r²SCAN run on Mg2SnO4(1 1 0) (space group P4122, #91) finished: specific surface energy = 1.38 J m⁻²
r²SCAN run on CaSc2O4(1 3 0) (space group Cmcm, #63) finished: specific surface energy = 1.08 J m⁻²
r2SCAN+D4 run on Ag4Ta7(PF6)F42(1 0 0) (space group P1, #1) finished: specific surface energy = 0.09 J m⁻²
r²SCAN run on Ru3Ir7(1 1 -2) (space group C2/m, #12) finished: specific surface energy = 2.64 J m⁻²
r²SCAN run on Sr2NiRh(0 0 1) (space group Amm2, #38) finished: specific surface energy = 0.40 J m⁻²
GGA-PBEsol run on LaIr2Si2(0 0 1) (space group I4/mmm, #139), different surface termination finished: specific surface energy = 1.56 J m⁻²
r²SCAN run on Au2InAl (space group P21/m), (012) surface finished: specific surface energy = 0.72 J m⁻²
r²SCAN run on TiSn4O10(1 0 0) (space group P-1, #2) finished: specific surface energy = 1.34 J m⁻²
r²SCAN run on YSb3Te6(0001) (space group R3m, #160) finished: specific surface energy = 0.06 J m⁻²
r²SCAN run on RuTeSe(2 1 0) (space group P213, #198) finished: specific surface energy = 1.23 J m⁻²
r²SCAN run on MgCdSn2As4(1 0 3) (space group I-4, #82) finished: specific surface energy = 0.69 J m⁻²
r²SCAN run on CaSbF5(1 1 -2) (space group Cc, #9) finished: specific surface energy = 0.32 J m⁻²
r2SCAN+rVV10 run on AgPS(1 0 0) (space group Pnma, #62) finished: specific surface energy = 0.42 J m⁻²
r²SCAN run on Ca2LaSnN(1 1 0) (space group P4/mmm, #123) finished: specific surface energy = 0.94 J m⁻²
r²SCAN run on L10 VIr(1 0 1) finished: specific surface energy = 2.44 J m⁻²
r²SCAN run on MgBeO2(1 2 0) (space group Pna21, #33) finished: specific surface energy = 1.39 J m⁻²
r²SCAN run on Co4Pd3(1 0 7) (space group I4/mmm, #139) finished: specific surface energy = 1.75 J m⁻²
r²SCAN run on Ca5Ac2(1 0 7) (space group I4/mmm, #139) finished: specific surface energy = 0.55 J m⁻²
r²SCAN run on MgZn3O4(1 2 0) (space group Pmc21, #26) finished: specific surface energy = 1.20 J m⁻²
r²SCAN run on Y3Pt2Ga9 (space group Immm), (121) surface (remark: perhaps lowered by a distortion) finished: specific surface energy = 1.21 J m⁻²
r²SCAN run on Ag2MgSiSe4(1 1 0) (space group Pc, #7) finished: specific surface energy = 0.27 J m⁻²
r²SCAN run on Nb3NiSi3(1 0 -1) (space group C2/m, #12), non-spin-polarized finished: specific surface energy = 2.31 J m⁻²
GGA-PBEsol run on PtAs(0001) (space group P-3m1, #164) finished: specific surface energy = 0.54 J m⁻²
r²SCAN run on Hf2GeP (space group P63/mmc), (20-21) surface finished: specific surface energy = 1.53 J m⁻²